With transition-state theory on rev-vdW-DF2//r2SCAN+rVV10, we obtain for the ligand transfer F* + SnCl4 → Cl* + SnFCl3, which hands Cl to a top Si atom (originally bonded to 3 O and 1 F) on α-cristobalite SiO₂(101) with an F coverage of 4.9 nm⁻² (1.63 nm² slab cell) (remark: r2SCAN+rVV10 missed its lab check on barriers) a log10 of the rate of crossing the barrier in s⁻¹ (from the gas at 1 Torr, per free site, 150 °C) of -15.1, a log10 of the rate of crossing the barrier in s⁻¹ (from the gas at 1 Torr, per free site, 250 °C) of -12.2, a log10 of the rate of crossing the barrier in s⁻¹ (from the gas at 1 Torr, per free site, 350 °C) of -10.2, a log10 of the rate constant of crossing the barrier in s⁻¹ (from the adsorbed state, 150 °C) of -6.7, a log10 of the rate constant of crossing the barrier in s⁻¹ (from the adsorbed state, 250 °C) of -3.3 and a log10 of the rate constant of crossing the barrier in s⁻¹ (from the adsorbed state, 350 °C) of -0.9.